DFT results

Within SG4, As2GaInO8 (P-1, No. 2) is found to have a hole mass (harmonic mean over directions) of 1.515 m_e. Ca3NSb (P6_3/mmc, No. 194) was studied in WC, where its hole mass (harmonic mean over directions) equals 0.160 m_e. AlAs3BGaInSb (Pm, No. 6) was studied in DFT (r2SCAN), where its hole mass (harmonic mean over directions) equals 0.149 m_e, its highest zone-centre vibration of the computed cell equals 537.8 cm⁻¹ and its energy of mixing from AlInGaBAs4 and AlInGaBSb4 in the Pm structure equals -8.563 meV/atom. B4P2AsSb (Pmm2) was studied in DFT (r2SCAN), where its hole mass (harmonic mean over directions) equals 0.254 m_e. Within DFT (PBEsol), Al2BN2P (Imm2, No. 44) is found to have a hole mass (harmonic mean over directions) of 0.445 m_e, a shear modulus (Hill average) of 104.8 GPa, a Young's modulus (Hill average) of 263.7 GPa, a Poisson's ratio (Hill average) of 0.258 and a Vickers hardness (empirical estimate) of 15.82 GPa. Within DFT (PBEsol), LaO6RuSr2 (R-3, No. 148) (remark: not the ground state; doubtful: the gap is so narrow that the bands may be inverted) is found to have a hole mass (harmonic mean over directions) of 3.539 m_e. Cr2MgO6Sn (R3, No. 146) was studied in AM05 (remark: doubtful), where its hole mass (harmonic mean over directions) equals 3.139 m_e. Within MGGAC, LiLa2AgO2Se2 (P-4m2) is found to have a hole mass (harmonic mean over directions) of 0.677 m_e. CsRbSe (P4_2/mmc, No. 131) was studied in mBEEF, where its hole mass (harmonic mean over directions) equals 2.401 m_e. Au2BrI (P4_2cm, No. 101) was studied in MS-B86bl, where its hole mass (harmonic mean over directions) equals 0.591 m_e. BrCa2Sb (R-3m, No. 166) was studied in mBEEF, where its hole mass (harmonic mean over directions) equals 0.586 m_e. Within HLE17, AlB2InN4 (Pmm2, No. 25) (remark: doubtful) is found to have a hole mass (harmonic mean over directions) of 1.235 m_e. GeO6Pt2 (C2/m, No. 12) was studied in r2SCAN+rVV10 (remark: doubtful), where its hole mass (harmonic mean over directions) equals 2.156 m_e. AsBa2Mg4P2Sb (I4mm, No. 107) was studied in DFT (r2SCAN), where its hole mass (harmonic mean over directions) equals 0.516 m_e. Within TPSS, Rb2CdZn2O4 (C2/m) (remark: doubtful) is found to have a hole mass (harmonic mean over directions) of 1.606 m_e. Within LDA+U, K2ZrTeO6 (Fm-3m) (remark: doubtful) is found to have a hole mass (harmonic mean over directions) of 1.380 m_e. Cd4SnGeO8 (C2/m) was studied in HSE12 (remark: doubtful), where its hole mass (harmonic mean over directions) equals 1.515 m_e. ScInAlN3 (P3m1) was studied in WC (remark: doubtful), where its hole mass (harmonic mean over directions) equals 0.685 m_e. Within DFT-LDA, F6PbPt (R-3, No. 148) is found to have a hole mass (harmonic mean over directions) of 2.134 m_e. Within PBEsol+D3, CsKS (F-43m, No. 216) (remark: doubtful) is found to have a hole mass (harmonic mean over directions) of 2.236 m_e. AsF5N2 (Immm, No. 71) was studied in r2SCAN+D3(BJ) (remark: doubtful), where its hole mass (harmonic mean over directions) equals 4.536 m_e. Sc3O4Br (P4/mmm) was studied in optB86b-vdW (remark: doubtful), where its hole mass (harmonic mean over directions) equals 0.953 m_e. Within hybrid DFT (HSE06), AlAsO4 (F-43m, No. 216) (remark: doubtful) is found to have a hole mass (harmonic mean over directions) of 1.724 m_e. HfO3Ra (Pm-3m, No. 221) was studied in DFT-LDA (remark: doubtful), where its hole mass (harmonic mean over directions) equals 1.273 m_e. Cl4Cs3Rb (Cmmm, No. 65) was studied in MS1 (remark: doubtful), where its hole mass (harmonic mean over directions) equals 2.202 m_e. Within LDA+SOC, Na3SbS4 (P-43m) (remark: doubtful) is found to have a hole mass (harmonic mean over directions) of 2.566 m_e. Cu2Ga2O3S (Cm, No. 8) was studied in DFT (r2SCAN) (remark: doubtful), where its hole mass (harmonic mean over directions) equals 0.784 m_e. La3NOSe2 (C2/m, No. 12) was studied in r2SCAN+D3(BJ)-ATM, where its hole mass (harmonic mean over directions) equals 1.417 m_e. Within GAM, NaRbSb2Zn2 (P-3m1, No. 164) is found to have a hole mass (harmonic mean over directions) of 0.061 m_e, a shear modulus (Hill average) of 14.53 GPa, a Young's modulus (Hill average) of 35.67 GPa, an elastic constant C11 of 68.31 GPa and an elastic constant C12 of 17.83 GPa. MgS2Te2Zn3 (Amm2, No. 38) was studied in mBJ (remark: doubtful), where its hole mass (harmonic mean over directions) equals 0.433 m_e. Within DFT (r2SCAN), CdNaSe2Tl (C2/m, No. 12) is found to have a hole mass (harmonic mean over directions) of 0.466 m_e, a shear modulus (Hill average) of 11.25 GPa, a Young's modulus (Hill average) of 29.38 GPa, a Poisson's ratio (Hill average) of 0.306 and a longitudinal speed of sound in a polycrystal of 2.646 km/s. Ga2PoS4 (I4/m, No. 87) was studied in DFT (PBEsol), where its hole mass (harmonic mean over directions) equals 0.753 m_e, its shear modulus (Hill average) equals 20.26 GPa, its Young's modulus (Hill average) equals 45.87 GPa, its elastic constant C11 equals 51.24 GPa and its elastic constant C12 equals -11.95 GPa.